Calculated properties

Crystal  Method  Shortest Zn–Cu bond length between adsorbate and surface [angstrom]  d_Zn–Cl of the adsorbed species [angstrom]
ZnCl adsorbed on Cu(111)  rev-vdW-DF2  2.48  2.12